Calculated properties

At the r2SCAN-D4//ωB97X-D3(BJ) level, gaseous IrMeCl2 (name: dichloro(methyl)iridium) (remark: the singlet is spin-contaminated, so the true gap is probably about twice this) shows a ΔE_elec(singlet − triplet) of 0.28 eV.

At the PBE0-D3(BJ)//ωB97X-D3(BJ) level, gaseous IrO4⁻ (triplet, anion of: iridium tetroxide) (remark: the singlet is spin-contaminated, so the true gap is probably about twice this) shows a ΔE_elec(singlet − triplet) of 0.20 eV.

According to r2SCAN-D4//ωB97X-D3(BJ), gaseous TiH2F⁻ (triplet, anion of: fluorodihydridotitanium) (remark: the singlet is spin-contaminated, so the true gap is probably about twice this) has a ΔE_elec(singlet − triplet) of 0.16 eV.

At the B2GP-PLYP-D3(BJ)//ωB97X-D3(BJ) level, gaseous Ru(Me-amd)⁺ (triplet, cation of: (N,N'-dimethylacetamidinato)ruthenium) (remark: the singlet is spin-contaminated, so the true gap is probably about twice this) shows a ΔE_elec(singlet − triplet) of 0.34 eV.

At the PBE0-D3(BJ)//ωB97X-D3(BJ) level, gaseous MoCpBr (name: bromo(cyclopentadienyl)molybdenum) (remark: the singlet is spin-contaminated, so the true gap is probably about twice this) shows a ΔE_elec(singlet − triplet) of 0.25 eV.

According to r2SCAN-D4//ωB97X-D3(BJ), gaseous Ir(MeCp)(CO) (name: carbonyl(methylcyclopentadienyl)iridium) (remark: the singlet is spin-contaminated, so the true gap may differ much; a ground state's spin is unsure) has a ΔE_elec(singlet − triplet) of 0.08 eV.

According to PBE0-D3(BJ)//ωB97X-D3(BJ), gaseous IrI(CO) (name: carbonyliodoiridium) (remark: a ground state's spin is unsure) has a ΔE_elec(singlet − triplet) of 0.04 eV.

According to ωB97M-V//ωB97X-D3(BJ), gaseous RuH2F2 (name: difluorodihydridoruthenium) (remark: the singlet is spin-contaminated, so the true gap is probably about twice this) has a ΔE_elec(singlet − triplet) of 0.39 eV.

At the ωB97M-V//ωB97X-D3(BJ) level, gaseous Ru(PhEt) (name: (ethylbenzene)ruthenium) (remark: the singlet is spin-contaminated, so the true gap is probably about twice this) shows a ΔE_elec(singlet − triplet) of 0.31 eV.

According to r2SCAN-D4//ωB97X-D3(BJ), gaseous RhBr (name: rhodium monobromide) (remark: the singlet is spin-contaminated, so the true gap is probably about twice this) has a ΔE_elec(singlet − triplet) of 0.38 eV.

According to B2GP-PLYP-D3(BJ)//ωB97X-D3(BJ), gaseous RhClBr⁻ (triplet, anion of: bromochlororhodium) (remark: the singlet is spin-contaminated, so the true gap is probably about twice this) has a ΔE_elec(singlet − triplet) of 0.47 eV.

At the ωB97M-V//ωB97X-D3(BJ) level, gaseous NbCl2⁻ (triplet, anion of: niobium dichloride) (remark: the singlet is spin-contaminated, so the true gap is probably about twice this; a ground state's spin is unsure) shows a ΔE_elec(singlet − triplet) of 0.37 eV.

According to PBE0-D3(BJ)//ωB97X-D3(BJ), gaseous TiCl3(NH3)⁻ (triplet, anion of: amminetrichlorotitanium) (remark: the singlet is spin-contaminated, so the true gap is probably about twice this) has a ΔE_elec(singlet − triplet) of 0.42 eV.

According to PBE0-D3(BJ)//ωB97X-D3(BJ), gaseous Ir(NMe2) (name: (dimethylamido)iridium) (remark: the singlet is spin-contaminated, so the true gap is probably about twice this) has a ΔE_elec(singlet − triplet) of 0.21 eV.

At the r2SCAN-D4//ωB97X-D3(BJ) level, gaseous CrOCl3⁻ (triplet, anion of: trichlorooxochromium) (remark: the singlet is spin-contaminated, so the true gap is probably about twice this) shows a ΔE_elec(singlet − triplet) of 0.42 eV.

According to r2SCAN-D4//ωB97X-D3(BJ), gaseous Nb(NtBu)Br (name: bromo(tert-butylimido)niobium) (remark: the singlet is spin-contaminated, so the true gap is probably about twice this) has a ΔE_elec(singlet − triplet) of 0.23 eV.